DFT results

Crystal & Space group & Case & Functional & Tunnelling resistance at zero bias [log₁₀ of Ω cm²] \\
\hline
triclinic Ag3CuZnBeSi2Se7S & #1 & donors: 10, acceptors: 10, bias: 0.3 & Kwant, on bands from HSE06 with spin-orbit coupling & -2.8 \\